DFT results

| Compound | Case | Theory | ε$_∞$ (IPA) |
|---|---|---|---|
| SD-Li$_2$PO$_2$N | gap: HSE06, wavelength: 589, thickness: 500 | r²SCAN with independent particles and HSE06's gap | 2.84 |